{"formula": "Nb2Ir2GaBi", "sg": "I-42d", "xc": "HSE", "density [g/cm^3]": 12.18, "nearest-neighbor distance averaged over all atoms [Å]": 2.596, "a-axis lattice constant [Å]": 6.145, "c-axis lattice parameter [Å]": 12.26, "average distance from the Ir site to its 8 nearest neighbors [Å]": 2.659}
{"formula": "Ti3Ru2Fe", "sg": "P4/mmm", "case": "at 3 GPa", "xc": "GGA-PBEsol", "volume per atom [Å³/atom]": 13.4}
{"formula": "In2Zn2O5", "sg": "P-3m1", "xc": "rev-vdW-DF2", "remark": "doubtful", "c-axis lattice parameter [Å]": 11.95}
{"formula": "ZrCoGe2", "sg": "P4/nmm", "xc": "HSEsol", "theoretical bandgap [eV]": 0.00}
{"formula": "ZrHg2Sb", "sg": "I-4m2", "xc": "GGA-PBEsol", "density of states within about 0.2 eV of the Fermi energy [states/eV per atom]": 0.512, "Fermi-surface average of vF [10⁵ m/s]": 4.511, "Hill-averaged shear modulus GH [GPa]": 35.05, "E_Hill [GPa]": 93.92, "C11 [GPa]": 131.6, "C12 [GPa]": 94.69}
{"formula": "RhCo3Ni", "sg": "Imm2", "xc": "HSE", "remark": "doubtful: it includes the strain energy of another functional's geometry", "formation energy per atom [eV per atom]": -0.05}
{"formula": "MnPt2Co", "sg": "I4/mmm", "xc": "DFT-LDA", "remark": "not the ground state", "density of states within about 0.2 eV of the Fermi energy [states/eV per atom]": 1.331, "Fermi-surface average of vF [10⁵ m/s]": 2.436, "spin polarisation of the electronic states near the Fermi level [%]": 19.56, "largest atomic spin magnetic moment [Bohr magnetons]": 2.827}
{"formula": "TiCo4Cu", "sg": "F-43m", "xc": "r²SCAN", "remark": "doubtful", "net magnetization [μ_B/atom]": 0.93}
{"formula": "Ga6Se3S2", "sg": "R-3m", "xc": "GGA-PBEsol", "density of states within about 0.4 eV of the Fermi energy [states/eV per atom]": 0.332}
{"formula": "Y4Au3Zn", "sg": "P4/mmm", "case": "-2% biaxial strain in the (001) plane", "xc": "GGA-PBEsol", "density of states within about 0.2 eV of the Fermi energy [states/eV per atom]": 0.682, "average in-plane stress (tensile positive) [GPa]": -2.310}
{"formula": "Pt3Ir2Co5", "sg": "P3m1", "xc": "PET-OMat-S (machine-learned potential)", "bulk modulus B0 [GPa]": 230}
{"formula": "Y2Pt4InGa", "sg": "P-3m1", "xc": "GGA-PBEsol", "theoretical bandgap [eV]": 0.00}
{"formula": "kesterite-type copper zinc silicon sulfide", "xc": "r²SCAN", "Debye characteristic temperature from elastic data [K]": 394.0}
{"formula": "Pt7Pd", "sg": "Fm-3m", "case": "under biaxial strain of +2.25% in the (001) plane", "xc": "TM", "density of states within about 0.2 eV of the Fermi energy [states/eV per atom]": 1.850, "energy relative to the unstrained structure [meV per atom]": 9.777, "average in-plane stress (tensile positive) [GPa]": 4.128}
{"formula": "TiPt3Au2", "sg": "Cmmm", "xc": "GGA-PBEsol", "bulk modulus B0 [GPa]": 229}
{"formula": "Ba2PtCuAl4", "sg": "Amm2", "xc": "GGA-PBEsol", "volume per atom [Å³/atom]": 23.2}
{"formula": "PtFe15", "sg": "Pm-3m", "xc": "MACE-MPA-0 (machine-learned potential)", "lowest q = 0 optical phonon frequency ν_opt (minus sign if imaginary) [cm^-1]": 113.8}
{"formula": "Y3NiLiCuAl3", "sg": "P-62c", "case": "+0.8% biaxial strain in the (0001) plane", "xc": "r²SCAN", "volume per atom [Å³/atom]": 19.6}
{"formula": "In2Ge2Te7", "sg": "C2/m", "xc": "GGA-PBEsol", "remark": "doubtful", "b-axis lattice constant [Å]": 8.545}
{"formula": "Ba3Zn2Ge2", "sg": "Immm", "xc": "GGA-PBEsol", "remark": "without LO-TO splitting", "ω_max(Γ) [cm^-1]": 180}
{"formula": "neptunium trihydride", "sg": "P-3m1", "case": "under biaxial strain of +3.6% in the (0001) plane", "xc": "GGA-PBEsol", "strain perpendicular to the (0001) plane [%]": -0.946}
{"formula": "TaIr2Co", "sg": "Amm2", "xc": "vdW-DF2", "density of states within about 0.2 eV of the Fermi energy [states/eV per atom]": 0.591}
{"formula": "YCo2Si2", "sg": "I4/mmm", "xc": "vdW-DF-C09", "theoretical bandgap [eV]": 0.00}
{"formula": "A15 Mo3Al", "sg": "Pm-3n", "case": "+1.5% biaxial strain in the (111) plane", "xc": "CHGNet 0.3.0 (machine-learned potential)", "energy relative to the unstrained structure [meV per atom]": 3.269, "average in-plane stress (tensile positive) [GPa]": 2.144}